Calculated properties

r²SCAN+rVV10 run on P21/c monoclinic phase of ZrO2 with Zn dopants at 3.12% of cation sites and charge-neutralizing O vacancies at 1.56% of sites, stress-free, one quasi-random Zr31ZnO63 cell (remark: not checked against measurements) finished: E − E_Pca2_1 = -34.7 meV per formula unit
LDA on r²SCAN+rVV10 geometries run on unsupported 5-cation-layer Hf0.5Zr0.5O2 (101) slab cleaved from the tetragonal P42/nmc phase, indexed on a 3.6 × 3.6 × 5.2 Å cell, Hf and Zr in alternate planes, with 5 H2O taken up on each face per 45 Å² cell (remark: not checked against measurements) finished: energy measured from the monoclinic (P21/c) bulk and a reservoir of free H2O at 0 K = -209.4 meV per cation, energy of the parent bulk crystal relative to the bulk monoclinic (P21/c) phase = 84.7 meV per cation
r²SCAN+rVV10 run on (001)-oriented polar orthorhombic HfO2 (space group Pca2_1) between short-circuited (111)-oriented rhodium electrodes, 8 cation planes thick, fcc Rh strained to fit the film, abrupt single-domain model, polarization counted from cubic fluorite, at the interface that the polarization points away from (remark: not checked against measurements; the electrode is strained by up to 5.8%) finished: d(outermost film cations–first electrode plane) = 3.03 Å, buckling Δz of the first electrode plane = 0.33 Å, areal charge density σ of the nearer electrode half from Bader analysis = 1.63 e/nm², average Bader charge per O atom in the film's outermost O layer = -1.15 e, max. height of film O above the film's terminating cation layer = 1.67 Å
r²SCAN run on Ti replacing Si at the coincidence-lattice interface between Si-terminated CoSi2(111) and β-Si3N4(0001), substituting on the most compressed Si site, one solute atom per 0.49 nm², matched at 4:1 surface cells, rotated by 0°, Si3N4 strained by -1.2% and -1.2% (remark: not checked against measurements; an idealized interface, with no sites tried inside the Si3N4) finished: E_seg relative to a substitutional site in bulk CoSi2 (negative if bound) = 0.26 eV
PBE0-D3(BJ)//ωB97X-D3(BJ) run on gas-phase electron-impact dissociative ionization ZnH(SH) + e⁻ → SH⁺ + ZnH + 2e⁻ (remark: not checked against measurements) finished: thermochemical onset at 0 K = 13.95 eV
r²SCAN with half a core hole run on InGaZnO4 (amorphous), O atom (neighbours Ga at 1.83 Å (which has 4 O), Ga at 1.89 Å (4 O), In at 2.16 Å (6 O)), defect-free, quenched sample 5, 1 eV broadening, energy scale calibrated to ZnO's measured peak (remark: not checked against measurements; a learned potential made the glass) finished: O K-edge XANES peak height (absolute cross section, peak 1 of 4) = 0.85 Mb, O K-edge XAS peak cross-section (peak 2 of 4) = 1.10 Mb, maximum cross-section of the 3rd of 4 peaks in the O K-edge absorption spectrum = 0.93 Mb, absolute height of the 4th of 4 oxygen K-edge XAS peaks = 0.40 Mb
ωB97M-V//PBE0-D3(BJ) run on gas-phase reaction Ti(SiMe3)(OMe)3 → Ti(OMe)3 + SiMe3 (remark: not checked against measurements) finished: BDE at 298 K = 192.2 kJ/mol, ΔGr at 298 K and 1 bar = 130 kJ/mol, ΔGr at 500 K and 1 bar = 85 kJ/mol, ΔGr at 700 K and 1 bar = 41 kJ/mol
LDA on r²SCAN+rVV10 geometries run on unsupported 5-cation-layer HfO2 (100) slab cleaved from the tetragonal P42/nmc phase, indexed on a 3.6 × 3.6 × 5.2 Å cell, bare (remark: not checked against measurements) finished: surface formation energy (mean of both faces) = 1.84 J m-2, energy above the bulk monoclinic (P21/c) polymorph = 958.6 meV per cation, energy of the parent bulk crystal relative to the bulk monoclinic (P21/c) phase = 114.6 meV per cation, absolute vacuum-level difference between the two surfaces = 0.00 eV
HSE06 ΔSCF on r²SCAN+rVV10 geometries run on hydroxylated α-Al2O3 (0001) facet with bridge-bonded OH at a surface concentration of 15.3/nm², Hf atom (in Cl3Hf; bonded to 3 Cl, and to 3 O of the surface) of the adsorbed product of the step O-H* + HfCl4 → O-HfCl3* + HCl, coverage 0.73 per nm² (remark: its lab check passed, but had no case like this; its calibration, in a metal, may not carry over; the product may have lower forms; less sure for a transition metal in a compound) finished: Hf 4f7/2 binding energy (referenced to the vacuum level of the adsorbate-free surface, calibrated to one measured line) = 21.08 eV
r²SCAN-D4//ωB97X-D3(BJ) run on appearance of I⁺ from gaseous MoClI under electron impact (co-products: MoCl + 2 e⁻) (remark: not checked against measurements; includes a large, rough spin-orbit shift) finished: thermochemical onset at 0 K = 13.06 eV
r²SCAN on r²SCAN+rVV10 geometries run on Si27C18O45H54 model of porous organosilicate glass (SiCOH) with two methyls for every three silicon atoms, reaction Si-CH3 + HF → Si-F + CH4 of one molecule with one Si-CH3 bond, at one 1.83 Å bond picked as typical, with the attacked Si bonded to 3 O and 1 C, and the leaving C to 3 H and 1 Si at angles of 110°, 110° and 112° to the bond (remark: not checked against measurements; the glass is a bond-switching model) finished: E(pre-reaction complex) − E(empty glass) − E(free molecule) = -0.35 eV
GGA-PBEsol run on single Rh adatom at a B-type step on Rh(111) with Ni in every other edge site (remark: the same calculation in r2SCAN+rVV10 missed its lab check on barriers; functionals disagree on its spin; the added element's arrangement is assumed) finished: upper-terrace diffusion barrier (hopping) = 0.205 eV, diffusion barrier for hopping along the lower step edge = 0.569 eV, Ea for step descent by hopping (initial state at the upper step edge) = 0.641 eV, ES barrier for descent by hopping, E_saddle(step) − E_saddle(terrace) = 0.422 eV, step-edge exchange barrier for downward transport, referenced to the adatom at the upper edge = 0.196 eV, saddle-point energy for step descent by exchange relative to the terrace-diffusion saddle point = -0.023 eV
ωB97M-V/SMD//B3LYP-D4 with no outer waters run on water-solvated [CrF(OH)2(H2O)3] complex, octahedral, quartet finished: intrinsic atomic orbital (IAO) charge of the Cr atom = 1.54 e, IAO atomic charge of the fluorine ligand = -0.73 e, mean net charge per inner-sphere water molecule in the intrinsic atomic orbital basis = 0.15 e, average OH ligand charge (IAO) = -0.63 e, q_IAO(most positive H) = 0.436 e, spin population ρs(Cr) = 2.86
transition-state theory on optB88-vdW//r²SCAN+rVV10 run on amorphous Si3N4 with surface densities of 4.3 NH2 and 4.3 NH per nm², (tert-butyl)phosphine adsorbed, 1.16 nm² cell, gas at 10 Pa (remark: not checked against measurements; one patch of a glass that a learned potential made; the slab has a lower form) finished: log10 θ_mol,eq (fractional, non-reactive) at 250 °C = -6.8
CCSD(T)//ωB97X-D3(BJ) run on gas-phase dissociative ionization e⁻ + MoCl(OMe) → MoCl⁺ + OCH3 + 2 e⁻ (remark: not checked against measurements) finished: thermochemical onset at 0 K = 11.81 eV
r²SCAN on r²SCAN+rVV10 geometries run on bare Cu(111), Cl atom (bonded to Hf, and to Cu of the surface; one of 3 alike) of intact adsorbed HfCl4, coverage 1.14 per nm² finished: Bader charge on Cl in the ground state = -0.61 e, Bader charge on Cl in the core-hole state, including the charge of the hole = -0.03 e, Bader electrons gained by the adsorbate upon core-hole creation (overestimates the charge transfer) = 0.57
r²SCAN+rVV10 run on otherwise unpassivated InP(110) surface, reaction Ga(CH3)2* → GaCH3* + CH3(g) (desorption of a radical) at a surface P atom, 1.47 nm² cell (remark: not checked against measurements; includes a rearrangement of the surface) finished: desorption energy, ΔE_des = 2.80 eV
r²SCAN + spin-orbit coupling run on orthorhombic LaCoAl4 (Pmma, no. 51), r2SCAN structure, axes b < c < a finished: product of bulk resistivity and electron mean free path for current along a, with constant mean free path = 59.1 ×10⁻¹⁶ Ω m², b-axis ρ₀λ figure of merit in the constant-mean-free-path approximation = 76.8 ×10⁻¹⁶ Ω m², ρλ along the c axis at constant λ = 56.2 ×10⁻¹⁶ Ω m², resistivity × mean free path (constant MFP, based on direction-averaged conductivity) = 62.8 ×10⁻¹⁶ Ω m²
r²SCAN+rVV10 run on dehydrated amorphous SiO2 with 1.4 free OH groups per nm² and strained, exposed Si atoms, reaction [C4H9S]* + Hf(NMe2)4 → NMe2* + [C4H9S]Hf(NMe2)3 (Hf(NMe2)4 = tetrakis(dimethylamido)hafnium) at a full inhibitor layer of butanethiol (bound by BuSH → C4H9S* + H*; 0.7 per nm²), 1.45 nm² cell (remark: an unconfirmed saddle; one patch of a glass that a learned potential made; the slab has a lower form) finished: Bader partial charge on the reacting Si atom in the transition-state structure = 3.22 e, Bader partial charge on the reacting S atom in the transition-state structure = -0.84 e, Bader partial charge on the reacting Hf atom in the transition-state structure = 2.40 e, Bader partial charge on the reacting N atom in the transition-state structure = -1.22 e
ωB97X-D3(BJ) run on Al(CH3)2Cl + N2H4 → Al(NH2NH)(CH3)Cl + CH4 (gas-phase protonolysis) finished: new Al–N bond length in the first product = 1.82 Å, Mayer bond index for the Al-N bond formed in the first product = 1.45, Hirshfeld partial charge on the Al atom of the first product = 0.51 e, length of the new hydrogen–carbon bond in the second reaction product = 1.10 Å, H–C Mayer bond order in the second product (new bond) = 1.00
r²SCAN run on θ-CuAl2 (112)[1-10] symmetric tilt grain boundary with P replacing Al, 1.21 solute atoms per nm² (remark: may include another fault beside the boundary; a lower structure may exist) finished: nearest-neighbor P-Cu distance (shortest) = 2.33 Å, nearest-neighbor P-Al distance (shortest) = 2.35 Å, extra boundary-normal displacement of the grains compared with the clean boundary (positive = expansion) = -0.01 Å
GGA-PBEsol run on antipolar orthorhombic (Pbca) ZrO2 with Sm on 6.25% of the cation sites and compensating vacancies on 1.56% of the O sites, stress-free, one quasi-random Zr30Sm2O63 cell (remark: not checked against measurements; 4f levels left out) finished: calculated bandgap (counting any defect levels) = 3.43 eV
r²SCAN run on the fcc Cu(111) / B20 PtAl(001) junction, listed from the bottom up, matched at 17:4 surface cells, strained by up to 1.9%, each crystal's close-packed rows turned from the last one's by 6° (remark: an idealized interface) finished: interlayer separation at the Cu/PtAl interface, Cu underneath = 2.42 Å, shortest Cu-Al distance between the lower Cu and the upper PtAl = 2.38 Å, shortest Cu-Pt distance between the lower Cu and the upper PtAl = 2.47 Å
rev-vdW-DF2 run on breakdown of CCCC already adsorbed on molybdenum (321) into CCC* and adsorbed C (remark: the saddle has no imaginary mode on a rigid slab) finished: C···C distance in the TS, breaking bond = 2.69 Å, net adsorbate charge at the transition state from Bader analysis = -2.84 e, ZPVE correction to the forward barrier height = -0.01 eV
HSE06-D3(BJ)//r²SCAN+rVV10 run on bulk ScF3 (Pm-3m), etch reaction ScF3(s) + HCOOH(g) → ScF2(HCOO)(g) + HF(g) (remark: only r2SCAN+rVV10 has a lab check's verdict) finished: overall energy of reaction per atom etched = 3.32 eV
HSE run on N vacancy near the Si3N4/GaN interface, polar faces of GaN, 6.0 Å into the GaN from interface 2, the N face, (000-1), of GaN against Si3N4, at a site bonded to 4 Ga, Fermi level at the VBM of GaN, against N2 molecules (remark: one site in one model; not checked against measurements) finished: formation energy of the +3 charge state = 0.39 eV, formation energy of the +2 charge state = 0.79 eV, formation energy of the +1 charge state = 1.14 eV, formation energy of the 0 charge state = 4.17 eV, formation energy of the -1 charge state = 7.28 eV
transition-state theory on r²SCAN+rVV10 run on adsorbed Cu monomer on a pseudomorphic Re double layer on Ru(0001) (remark: not checked against measurements; the added element's arrangement is assumed; only a scale, as the barrier is under 3 kT) finished: hop frequency per pathway in the easiest direction at 400 °C = 1.5e+11 s⁻¹
scalar-relativistic ωB97M-V run on isolated neutral Mg–Sr atom pair, lowest electronic state found, relative to the separate atoms (remark: not checked against measurements) finished: interaction potential at an internuclear distance of 0.5 Å = 959.0 eV, interaction potential at an internuclear distance of 0.6 Å = 550.5 eV, interaction potential at an internuclear distance of 0.7 Å = 326.5 eV, interaction potential at an internuclear distance of 0.8 Å = 207.2 eV, interaction potential at an internuclear distance of 0.9 Å = 140.0 eV, interaction potential at an internuclear distance of 1 Å = 98.78 eV
r²SCAN-D4/SMD//B3LYP-D4 run on reaction in which H2O2 oxidizes the Ge–Si bond of Ge(OSiH3)2(SiH3)-SiH3, a molecular model of SiGe underneath its native oxide, in water, 3 further explicit waters, etchant at 1 mol/L, an alternative to the lowest path found, multistep oxidation (remark: this method missed its lab check; ωB97M-V's barriers for Ge and SiGe are far above those from measured etch rates) finished: ΔG‡ at 25 °C (maximum rise in G from the reactants or any prior minimum) = 67.5 kJ/mol
vdW-DF2 run on MoF6 adsorbed on bare W(110), coverage 0.88 per nm², intact (remark: the same calculation in r2SCAN+rVV10 missed its lab check; partly dissociated, with a bond stretched by over 18%; at best metastable, as a reacted form is lower in r2SCAN+rVV10) finished: adsorption energy, negative when adsorption is favourable = -2.57 eV
r²SCAN on r²SCAN+rVV10 geometries run on silicon-rich hydrogenated amorphous silicon nitride (SiN:H) with 13% H (modelled as Si52N56H16), reaction Si-N + H2 → Si-H + H-N of one molecule with one Si-N bond, at one 1.79 Å bond picked for a low transition state, with the attacked Si bonded to 2 N and 2 Si, and the leaving N to 3 Si at angles of 112° and 115° to the bond (remark: barely checked against measurements; the glass is a bond-switching model; probably about 0.2 eV too low, to judge by coupled cluster on molecules; the attacked bond doesn't fully break) finished: E(TS) − E(free molecule) − E(empty glass) = 1.42 eV, Ea (from the molecule's lowest state next to the bond) = 1.09 eV
transition-state theory on PBE0-D3(BJ) run on gas-phase reaction Zn(OEt)2 → Zn(OH)(OEt) + C2H4 (remark: not checked against measurements) finished: log10 k∞ (s⁻¹) at 200 °C = -13.4, log10 k∞ (s⁻¹) at 300 °C = -8.6, log10 k∞ (s⁻¹) at 400 °C = -5.2